Calculated properties

Crystal; Case; Theory; Remark; 0 K thermochemical threshold energy [eV]
gas-phase dissociative ionization e⁻ + Sc(NMe2)2(OH) → Sc(NMe2)2 + OH⁺ + 2 e⁻; -; r²SCAN-D4//ωB97X-D3(BJ); not checked against measurements; 18.40
gas-phase dissociative ionization e⁻ + CuCp(N2) → CuCp⁺ + N2 + 2 e⁻; -; CCSD(T)//ωB97X-D3(BJ); "not checked against measurements; some of this molecule's thresholds have a large triples correction"; 8.86
the gas-phase dissociative ionization e⁻ + WF4(NH2) → WF3(NH2) + F⁺ + 2 e⁻; -; CCSD(T)//ωB97X-D3(BJ); not checked against measurements; 22.51
gas-phase dissociative electron attachment e⁻ + Pt(CO)2(NCMe) → Pt(CO)2⁻ + MeCN; NCMe: acetonitrile; B2GP-PLYP-D3(BJ)//ωB97X-D3(BJ); not checked against measurements; -0.43
gas-phase dissociative electron attachment e⁻ + GaMe2(iBu) → GaMe(iBu) + CH3⁻; -; CCSD(T)//ωB97X-D3(BJ); not checked against measurements; 3.21
gas-phase dissociative electron attachment e⁻ + MoCpCl(CO) → MoCl(CO) + Cp⁻; -; CCSD(T)//ωB97X-D3(BJ); "not checked against measurements; some of this molecule's thresholds have a large triples correction"; 2.15
gas-phase dissociative electron attachment e⁻ + SbMe2(NiPr2) → SbMe2⁻ + NiPr2; -; B2GP-PLYP-D3(BJ)//ωB97X-D3(BJ); not checked against measurements; 1.42
the gas-phase dissociative ionization e⁻ + MnEt(CO)5 → MnEt(CO)4⁺ + CO + 2 e⁻; -; r²SCAN-D4//ωB97X-D3(BJ); "not checked against measurements; the double hybrid and the other functionals disagree"; 9.21
gas-phase ion-pair formation e⁻ + Sb(OEt)3 → Sb(OEt)2⁻ + OEt⁺ (rearranged) + e⁻; -; CCSD(T)//ωB97X-D3(BJ); not checked against measurements; 8.43
the gas-phase dissociative ionization e⁻ + InCl2(hfac) → InCl(hfac) + Cl⁺ + 2 e⁻; hfac: hexafluoroacetylacetonato; PBE0-D3(BJ)//ωB97X-D3(BJ); not checked against measurements; 16.77
gas-phase electron-impact dissociative ionization VCl3(NiPr2) + e⁻ → NiPr2⁺ (rearranged) + VCl3 + 2e⁻; -; PBE0-D3(BJ)//ωB97X-D3(BJ); not checked against measurements; 7.39
the gas-phase ion-pair formation e⁻ + Se(NEtMe)2 → Se(NEtMe)⁻ + NEtMe⁺ (rearranged) + e⁻; -; ωB97M-V//ωB97X-D3(BJ); not checked against measurements; 5.49
gas-phase dissociative ionization e⁻ + LaCl2(NHtBu) → LaCl(NHtBu) + Cl⁺ + 2 e⁻; -; B2GP-PLYP-D3(BJ)//ωB97X-D3(BJ); not checked against measurements; 18.22
the gas-phase dissociative ionization e⁻ + BCl2(acac) → BCl2⁺ + acac + 2 e⁻; acac: acetylacetonato; CCSD(T)//ωB97X-D3(BJ); not checked against measurements; 13.08
gas-phase dissociative ionization e⁻ + ScH(NEtMe)2 → ScH(NEtMe)⁺ + NEtMe + 2 e⁻; -; ωB97M-V//ωB97X-D3(BJ); not checked against measurements; 9.32
the gas-phase ion-pair formation e⁻ + PdCp2 → PdCp⁺ + Cp⁻ + e⁻; -; PBE0-D3(BJ)//ωB97X-D3(BJ); "not checked against measurements; a ground state's spin is unsure"; 7.59
gas-phase dissociative electron attachment e⁻ + MgCp(iPr) → MgCp⁻ + iPr; -; ωB97M-V//ωB97X-D3(BJ); not checked against measurements; 1.25
gas-phase ion-pair formation e⁻ + Ru(CO)2(tBu-dad) → Ru(CO)(tBu-dad)⁻ + CO⁺ + e⁻; tBu-dad: 1,4-di-tert-butyl-1,4-diazabutadiene; r²SCAN-D4//ωB97X-D3(BJ); "not checked against measurements; a ground state's spin is unsure"; 14.95
gas-phase dissociative electron attachment e⁻ + Cu(dmae)2 → Cu(dmae)⁻ + dmae; dmae: 2-dimethylaminoethoxo; r²SCAN-D4//ωB97X-D3(BJ); not checked against measurements; 3.12
gas-phase dissociative ionization e⁻ + YH(OiPr)2 → Y(OiPr)2 + H⁺ + 2 e⁻; -; B2GP-PLYP-D3(BJ)//ωB97X-D3(BJ); not checked against measurements; 16.37
gas-phase dissociative ionization e⁻ + Mg(EtCp)(NH2) → Mg(NH2) + EtCp⁺ + 2 e⁻; -; PBE0-D3(BJ)//ωB97X-D3(BJ); "not checked against measurements; a ground state's spin is unsure"; 11.18
reaction Cr(CO)4(PF3)(g) + e⁻ → Cr(CO)4⁻(g) + PF3(g); -; ωB97M-V//ωB97X-D3(BJ); not checked against measurements; -0.02
ion-pair production in the gas phase (e + NbF5(OH2) → NbF4(OH2)⁺ + F⁻ + e); -; CCSD(T)//ωB97X-D3(BJ); not checked against measurements; 9.40
gas-phase dissociative ionization e⁻ + BCl2(hfac) → BCl(hfac) + Cl⁺ + 2 e⁻; hfac: hexafluoroacetylacetonato; B2GP-PLYP-D3(BJ)//ωB97X-D3(BJ); not checked against measurements; 15.50
gas-phase dissociative ionization e⁻ + YCp2(SH) → YCp(SH)⁺ + Cp + 2 e⁻; -; r²SCAN-D4//ωB97X-D3(BJ); not checked against measurements; 9.91
the gas-phase dissociative ionization e⁻ + BMe3(SMe2) → BMe2(SMe2) + CH3⁺ + 2 e⁻; -; PBE0-D3(BJ)//ωB97X-D3(BJ); not checked against measurements; 13.59
gas-phase dissociative electron attachment e⁻ + MnCp(CO)2(NH3) → Mn(CO)2(NH3) + Cp⁻; -; r²SCAN-D4//ωB97X-D3(BJ); "not checked against measurements; the double hybrid and the other functionals disagree"; 2.45
gas-phase dissociative electron attachment e⁻ + LaH(OEt)2 → LaH(OEt) + OEt⁻; -; CCSD(T)//ωB97X-D3(BJ); not checked against measurements; 3.21
the gas-phase dissociative electron attachment e⁻ + Se(NH2)(NHtBu) → Se(NHtBu) + NH2⁻; -; ωB97M-V//ωB97X-D3(BJ); not checked against measurements; 1.55
gas-phase dissociative electron attachment e⁻ + Cu(acac)(thf) → Cu(thf) + acac⁻; acac: acetylacetonato, thf: tetrahydrofuran; ωB97M-V//ωB97X-D3(BJ); not checked against measurements; 1.28
the gas-phase dissociative electron attachment e⁻ + Ru(CO)(PMe3) → Ru(PMe3)⁻ + CO; -; CCSD(T)//ωB97X-D3(BJ); "not checked against measurements; some of this molecule's thresholds have a large triples correction; a ground state's spin is unsure"; 1.78
gas-phase dissociative ionization e⁻ + SiCl3(iPr-amd) → SiCl2(iPr-amd)⁺ + Cl + 2 e⁻; iPr-amd: N,N'-diisopropylacetamidinato; PBE0-D3(BJ)//ωB97X-D3(BJ); not checked against measurements; 9.04